| Formula | Symmetry | Theory | Remark | ΔH_mix relative to InGa5As3Sb3 (Cm) and InGa5P3Sb3 (Cm) [meV per atom] |
|---|---|---|---|---|
| Ga5InAs2PSb3 | Cm, monoclinic | r2SCAN | doubtful: it includes the strain energy of another functional's geometry | 3.254 |